{"compound": "AuAs₂F₁₂", "space_group": "No. 2", "system": "fluorine-site chlorine (site 5 of 6), on 1 of 24 sublattice sites", "method": "r2SCAN+D3(BJ)", "remark": "doubtful", "substitution energy [eV]": 1.3}
{"compound": "1T-hafnium disulphide", "space_group": "No. 164", "system": "hafnium-site rhodium, on 1 of 9 sublattice sites", "method": "rVV10", "substitution energy [eV]": 4.4}
{"compound": "fcc Fe", "space_group": "Fm-3m", "system": "Al substituting for Fe, 1 in 27", "method": "HSE", "remark": "doubtful: it includes the strain energy of another functional's geometry", "substitution energy [eV]": -0.5}
{"compound": "Ni3Ti-type TiPt₃", "system": "titanium-site lutetium (site 2 of 2), on 1 of 8 sublattice sites", "method": "r2SCAN+SOC", "remark": "doubtful: it includes the strain energy of another functional's geometry", "substitution energy [eV]": -0.8}
{"compound": "zinc molybdenum oxide (ZnMoO₄)", "space_group": "No. 13", "system": "oxygen-site arsenic (2-fold site), on 1 of 16 sublattice sites", "method": "r²SCAN", "substitution energy [eV]": 5.7}
{"compound": "Ti₃Rh₂In₃", "space_group": "No. 189", "system": "titanium-site hafnium, on 1 of 9 sublattice sites", "method": "HSE", "substitution energy [eV]": -0.1}
{"compound": "MgZr2N3", "space_group": "Pnma", "system": "Cu substituting for Mg, 1 in 8", "method": "r2SCAN+rVV10", "remark": "doubtful: it includes the strain energy of another functional's geometry", "substitution energy [eV]": 3.1}
{"compound": "lithia (Li₂O)", "space_group": "No. 225", "system": "lithium-site rhenium, on 1 of 32 sublattice sites", "method": "SCAN+rVV10", "remark": "doubtful: it includes the strain energy of another functional's geometry", "substitution energy [eV]": 9.3}
{"compound": "chalcopyrite CuBSe₂", "system": "copper-site zirconium, on 1 of 8 sublattice sites", "method": "r²SCAN", "substitution energy [eV]": 2.2}
{"compound": "TaNb₂MoC₂", "space_group": "No. 156", "system": "tantalum-site manganese, on 1 of 4 sublattice sites", "method": "HSE", "substitution energy [eV]": 2.0}
{"compound": "BaCaZn₂Ga₂", "space_group": "No. 164", "system": "gallium-site cadmium, on 1 of 8 sublattice sites", "method": "r²SCAN", "substitution energy [eV]": 0.4}
{"compound": "MgBiO₃", "space_group": "No. 146", "system": "magnesium-site calcium (site 1 of 2), on 1 of 8 sublattice sites", "method": "GGA-PBEsol", "substitution energy [eV]": -1.1}